Simulation summary

[SCAN] Na2H4InO4F (space group P4/nmm) (remark: doubtful: it includes the strain energy of another functional's geometry): formation enthalpy = -1.6 eV atom⁻¹
[Hartree-Fock] K4WO5 (space group I4), +2% biaxial strain parallel to (110): cell volume per atom = 19 A^3/atom
[rev-vdW-DF2] Hf4SnS3Se7 (space group P3m1): cell volume per atom = 24 A^3/atom
[GLLB-SC] ZnTl2CdF6 (space group P4/mmm), 3 GPa: calculated E_g (direct) = 6.509 eV